Simulation summary

With HISS, we obtain for an ordinary near-interfacial Si–Si bond in a SiO2-on-Si0.5Ge0.5(001) stack (Si0.5Ge0.5 strained to a∥ = a_Si) (depth in Si0.5Ge0.5 = 1.6 Å, relative to interface 1) (remark: one site in one model; shallow levels aren't counted) a stable charge across the gap of Si0.5Ge0.5 of 0.00 e.